PBEsol+D3(BJ) gives Li2HgSiSe4 [Ama2] (remark: doubtful: it includes the strain energy of another functional's geometry) a ΔE vs. I-42m order of 11.02 meV per atom.